DFT-PBEsol run on Be3Cd5S7Te in Cm finished: calculated lowest direct bandgap = 1.347 eV
DFT-r2SCAN run on O6Pb2ScTa in P4/mbm, uniaxial strain ∥ [100]: -2% finished: calculated lowest direct bandgap = 2.188 eV
DFT-PBEsol run on HfO8Si2Ti in P3 finished: calculated lowest direct bandgap = 4.330 eV
r²SCAN+rVV10 run on C12H4Br4Se2S4 in P-1, constrained to the C12H4I4Se2S4 lattice (remark: doubtful: the gap is so narrow that the bands may be crossed or inverted) finished: calculated lowest direct bandgap = 0.151 eV